DFT results

1. hexagonal NbSi$_2$ (space group P6$_2$22), C40, [$\bar{1}$2$\bar{1}$0](0001) shear, all other σ$_{ij}$ = 0: r2SCAN meta-GGA elastic strain energy per atom at a shear strain of 1.4% 1.3 meV atom⁻¹, elastic strain energy per atom at a shear strain of 3.5% 8.1 meV atom⁻¹, elastic strain energy per atom at a shear strain of 7% 32.1 meV atom⁻¹, elastic strain energy per atom at a shear strain of 10.5% 71.3 meV atom⁻¹, elastic strain energy per atom at a shear strain of 14% 124.1 meV atom⁻¹, elastic strain energy per atom at a shear strain of 17.5% 188.2 meV atom⁻¹
2. hexagonal ZnS (space group P6$_3$mc), wurtzite phase, under uniaxial tensile stress in the [10$\bar{1}$0] direction: r2SCAN meta-GGA strain energy at 1% tensile strain 0.6 meV atom⁻¹, strain energy at 2.5% tensile strain 3.8 meV atom⁻¹, strain energy at 5% tensile strain 14.9 meV atom⁻¹, strain energy at 7.5% tensile strain 32.6 meV atom⁻¹, strain energy at 10% tensile strain 56.5 meV atom⁻¹, strain energy at 12.5% tensile strain 85.8 meV atom⁻¹
3. hexagonal WS$_2$ (space group P6$_3$/mmc), 2H, uniaxial tensile stress along [10$\bar{1}$0]: r2SCAN+rVV10 strain energy at 15% tensile strain 224.6 meV atom⁻¹, strain energy at 17.5% tensile strain 290.5 meV atom⁻¹, strain energy at 20% tensile strain 360.8 meV atom⁻¹, strain energy at 22.5% tensile strain 434.1 meV atom⁻¹, strain energy at 25% tensile strain 509.2 meV atom⁻¹, strain energy at 27.5% tensile strain 584.5 meV atom⁻¹